Na2CdPbO4 (space group P2/m) / r2SCAN / conduction-band effective mass 0.31 m_e
Ba3ZnP2O (space group P4/mmm, #123), external pressure of 4.5 GPa / r2SCAN (remark: doubtful) / conduction-band effective mass 0.43 m_e
chalcopyrite magnesium silicon phosphide, -1.5% [110] uniaxial strain / PBEsol / conduction-band effective mass 0.34 m_e
Rb2H4AsPO8 (space group C2, #5) / r2SCAN / conduction-band effective mass 0.59 m_e
C2As2O6S2 (space group C2/c, #15), external pressure of 6 GPa / mBEEF (remark: doubtful) / conduction-band effective mass 2.74 m_e
CdTlN3O6 (space group R3, #146) / HSE06 / conduction-band effective mass 2.02 m_e
BaAgPSe4 (space group I-4), on the lattice of BaAgPS4 / PBEsol (remark: doubtful: it relaxed to a cell whose proportions differ from the given one's by over 8%) / conduction-band effective mass 1.34 m_e
Al2AgAuO4 (space group P-6m2) / r2SCAN / conduction-band effective mass 0.56 m_e
lanthanum yttrium copper oxide (La2YCu3O6) (space group C2/m, #12), +3% biaxial strain in (001), no Poisson relaxation / r2SCAN (remark: doubtful) / conduction-band effective mass 0.78 m_e
KAlSe2 (space group C2/c) / PBEsol / conduction-band effective mass 0.25 m_e
scandium indium gallium nitride (Sc2In2GaN5) (space group R3m, #160), external pressure of 20 GPa / PBEsol / conduction-band effective mass 0.52 m_e
strontium yttrium oxide (Sr2Y2O5) (space group P4/mmm, #123) / MS2 / conduction-band effective mass 0.39 m_e
C7H5AtO2 (space group P2_1, #4) / r²SCAN+rVV10 (remark: doubtful) / conduction-band effective mass 3.94 m_e
C2H9N4O4P (space group Cc) / HISS (remark: doubtful) / conduction-band effective mass 2.97 m_e
magnesium titanate (space group P4mm, #99) / PBEsol (remark: doubtful) / conduction-band effective mass 0.96 m_e
lithium cadmium indium selenide (LiCd2InSe4) (space group I-42m, #121) / PBEsol / conduction-band effective mass 0.13 m_e
CaSe2O5 (space group C2/c) / PBEsol (remark: doubtful) / conduction-band effective mass 1.80 m_e
BaAg2ZrTeS2Se (space group P1, #1) / PBEsol (remark: doubtful) / conduction-band effective mass 0.69 m_e
cubic cadmium sulfide (space group F-43m, #216), +2% [110] uniaxial strain / mBJ / conduction-band effective mass 0.25 m_e; vs observed: unstrained CdS (wurtzite, P63mc): electron mass 0.21 m_e (300 K)
Hf2N2Se (space group P6_3/mmc, #194), (0001) in-plane biaxial strain of +0.8% / r2SCAN / conduction-band effective mass 0.43 m_e
silicon diselenide (space group P-3m1, #164), +2.25% biaxial strain in (0001), no Poisson relaxation / r²SCAN+D3(BJ) / conduction-band effective mass 0.33 m_e
calcium titanium oxide (Ca4Ti3O10) (space group I4/mmm, #139) / r2SCAN / conduction-band effective mass 0.64 m_e
CaHgPH (space group P6_3mc, #186) / WC / conduction-band effective mass 0.28 m_e
As2S2Se (space group R-3m), +0.75% biaxial strain in the (0001) plane / HSE06+D3 / conduction-band effective mass 0.19 m_e